DFT results

the reaction Mo((CH3)3CN)2Cl2* + B* → Mo((CH3)3CN)2Cl* + BCl* on Mo(110) precovered with 24.0 B per nm² (1.75 nm² cell) was studied in rev-vdW-DF2 (remark: the barrier may be far too high, as the path may not begin at the reactant's lowest pose; the search may have missed a lower arrangement of the layer), where its Mo-Cl distance in the transition state (breaking bond) equals 2.70 Å, its Cl-B distance in the transition state (forming bond) equals 2.27 Å, its magnitude of the transition state's imaginary frequency (rigid slab) equals 163 cm-1, its net Bader charge on the adsorbate in the transition state equals 0.01 e and its zero-point correction to the forward barrier equals -0.13 eV.
Within rev-vdW-DF2, interstitial O in the Cu(111) subsurface (least strongly bound atom of the O adlayer (9.9 nm⁻², 5 per cell), lowest-energy site at a depth of up to 2.15 Å, other adatoms remaining on the surface) (remark: the layer reconstructs the surface, and other reconstructions may be lower; a host atom moved far off its site; metastable, as a structure with a displaced host atom lies lower) is found to have a largest displacement of a host atom (in the cell, from all its O atoms together) of 1.35 Å and a strain energy of the host lattice (in the cell, from all its O atoms together) of 2.15 eV.
An O atom (bonded to 4 In; 2.78 Å from the defect) at an O vacancy (charge +2; the missing O was bonded to 3 In and 1 Zn; nearest metals In at 2.2 Å, In at 2.4 Å, In at 2.4 Å, Zn at 2.9 Å and Ga at 3.5 Å) in amorphous In-Ga-Zn-O (In:Ga:Zn = 2:1:1) was studied in LAK on r2SCAN geometries (remark: such values missed their lab check; a learned potential made the glass; includes a lasting rearrangement of the glass), where its quadrupole coupling C_Q of ¹⁷O equals -2.86 MHz.
Within rev-vdW-DF2, the hfac (hexafluoroacetylacetonate) H-loss step Ir(hfac)(CO)₂* → Ir(CF₃C(O)CC(CF₃)O)(CO)₂* + H* on Ir(211) precovered with 4.4 Al per nm² (1.82 nm² cell, hfac: hexafluoroacetylacetonate) (remark: this method missed its lab check on clean surfaces' barriers; it may split as it lands; the barrier may be too high, as the path starts above the reactants' lowest state) is found to have an activation barrier from the adsorbed reactant of 1.44 eV.
Within harmonic transition-state theory on rev-vdW-DF2, the reaction Ru(EtCp)(dmpd)* → Ru(CH3C(CH2)CHC(CH2)CH2)(EtCp)* + H* on Ru(10-15) precovered with 5.9 NH per nm² (1.69 nm² cell, dmpd: 2,4-dimethylpentadienyl) (remark: this method missed its lab check on clean surfaces' barriers; the layer rearranges into a higher form than its reference, and a lower one may exist; the barrier may be far too high, as the path may not begin at the reactant's lowest pose; the search may have missed a lower arrangement of the layer; may be too fast, as any rise to the separated fragments isn't counted) is found to have a log10 of the forward rate constant in s⁻¹ (200 °C) of 0.0, a log10 of the forward rate constant in s⁻¹ (300 °C) of 2.2 and a log10 of the forward rate constant in s⁻¹ (400 °C) of 3.7.
Within r2SCAN with HSE06 band edges, the Mg interstitial (Mgᵢ) in Aurivillius-phase Ta₂Bi₂SrO₉ [Cmc2₁, no. 36] (remark: a further charge may be stable; a lower state may be missing) is found to have a highest stable charge of 2 e and a lowest stable charge of 0.00 e.
An O atom (bonded to 1 In and 2 Ga at 1.82 to 2.15 Å) in amorphous In-Ga oxide (In:Ga = 2:1) (defect-free, quenched sample 3) was studied in r2SCAN meta-GGA (remark: such values missed their lab check; a learned potential made the glass), where its quadrupole coupling C_Q of ¹⁷O equals 5.77 MHz and its field-gradient asymmetry η equals 0.65.
the gas-phase abstraction pathway from CoH(PF₃)₄ + Cl to Co(PF₃)₄ + HCl was studied in transition-state theory with Eckart tunneling on r2SCAN-D4//ωB97X-D3(BJ) (ωB97X-V for some structures) (remark: not checked against measurements; in ωB97M-V at 300 °C it's limited by collisions, so only an upper bound; overstated, as the saddle lies below the reactants), where its log10 of the rate constant in cm³ molecule⁻¹ s⁻¹ (100 °C, high-pressure limit) equals -9.4, its log10 of the rate constant in cm³ molecule⁻¹ s⁻¹ (200 °C, high-pressure limit) equals -9.4, its log10 of the rate constant in cm³ molecule⁻¹ s⁻¹ (300 °C, high-pressure limit) equals -9.3 and its log10 of the rate constant in cm³ molecule⁻¹ s⁻¹ (400 °C, high-pressure limit) equals -9.3.
The reaction C2H5* + H* → C2H6(g) (recombinative desorption) at two top atoms that face each other across a trough (In-C2H5 and Sb-H) on otherwise clean InSb(110) surface (surface cell area 1.80 nm²) was studied in transition-state theory on RPBE//r2SCAN+rVV10 (remark: r2SCAN+rVV10 missed its lab check on barriers), where its log10 of the rate constant of crossing the barrier in s⁻¹ (300 °C) equals 4.9, its log10 of the rate constant of crossing the barrier in s⁻¹ (400 °C) equals 6.0 and its log10 of the rate constant of crossing the barrier in s⁻¹ (500 °C) equals 6.8.
A complex of substitutional N on the O site and substitutional Mg on the Hf site (NO–MgHf) in monoclinic HfO₂ [P2₁/c, no. 14] (charge 0, spin 1/2, on the O site with 3 Hf at a mean 2.08 Å, about C1 symmetry, nucleus: O with 3 Hf at 2.14 to 2.18 Å and 1 Mg at 2.29 Å, 2.67 Å from the atom with the most spin) was studied in r2SCAN on HSE06 geometries, where its net spin on the atom (in its Voronoi cell) equals 0.021 electrons.
Substitutional La on the Ga site (LaGa) in α-Ga₂O₃ [R3̄c, no. 167] (isotropic average, 1×10²⁰ cm⁻³ neutral defects, La displaced from the lattice site after relaxation) was studied in r2SCAN + T-matrix and Boltzmann transport (remark: this method missed its lab check; the change in the bonds probably reaches beyond the atoms calculated), where its reduction of the lattice thermal conductivity at 300 K equals 18 % and its added thermal resistivity at 300 K equals 13 m K/kW.
Within r2SCAN meta-GGA, an O atom (bonded to 4 Zn; 2.50 Å from the defect) at an O vacancy holding two H (charge 0; as two H on metals; the missing O was bonded to 4 Zn; nearest metals Zn at 1.9 Å, Zn at 1.9 Å, Zn at 1.9 Å, Zn at 2.2 Å and Ga at 3.5 Å) in amorphous In-Ga-Zn-O (In:Ga:Zn = 5:1:6) (remark: such values missed their lab check; a learned potential made the glass) is found to have a quadrupole coupling C_Q of ¹⁷O of 1.28 MHz and a field-gradient asymmetry η of 0.89.
Within rev-vdW-DF2, the reaction Al(CH3)2Cl* → Al(CH3)Cl* + CH3* on Al-terminated RuAl(100) precovered with 3.1 (Cp) per nm² (1.61 nm² surface supercell) (remark: the saddle has no imaginary mode on a rigid slab) is found to have a Al-C distance in the transition state (breaking bond) of 2.83 Å, a net Bader charge on the adsorbate in the transition state of -1.30 e and a zero-point correction to the forward barrier of -0.01 eV.
an additional cobalt atom in the amorphous AlN matrix (q = -1, EF = Eg/2 above the VBM, average of the lowest-energy sites of all cells) was studied in PBEsol on r2SCAN geometries (remark: not checked against measurements; a learned potential made the glass; this method may prefer other sites), where its solution energy (against bulk Co) equals 2.60 eV and its solution energy (against a free Co atom) equals -3.22 eV.
Within PBEsol ΔSCF on r2SCAN+rVV10 geometries, a C atom (in C5H9N2, which has no bond to the surface; bonded to 3 H and N; C-N 1.46 Å) of reacted 1,3-dimethylimidazol-2-ylidene (turned into C5H9N2 (with H from the slab, with no bond to the surface)) on amorphous SiO2 with 2.1 OSiMe3 and 2.1 OH per nm² (coverage 0.69 per nm²) (remark: its lab check passed, but had no case like this; one small patch, and a learned potential made the glass; the surface is metastable, as it has a lower form; other products may be lower) is found to have a core-level C 1s binding energy (from the vacuum level of the adsorbate-free surface, calibrated to one measured line) of 291.63 eV.
Substitutional vanadium on the In site in zinc blende InP (dopant-favourable growth limit, (Δμ_V, Δμ_In) = (-1.68, -0.52) eV with respect to the elements) was studied in r2SCAN+rVV10 with HSE06 band edges (remark: not checked against measurements), where its formation energy with Fermi level at valence band top (charge +1) equals 1.42 eV, its formation energy with Fermi level at valence band top (charge 0) equals 1.49 eV, its formation energy with Fermi level at valence band top (charge -1) equals 3.09 eV and its formation energy with Fermi level in mid gap equals 1.49 eV.